When tetragonal Mg2 O4 Zr1 in No. 91 is calculated with r2SCAN, the magnetic moment is 0.00 μ_B/atom.
When monoclinic Au1 Ga1 Se1 Te1 in No. 9 is calculated with r2SCAN+rVV10, the shear modulus G is 15 GPa and the Young's modulus of elasticity is 40 GPa.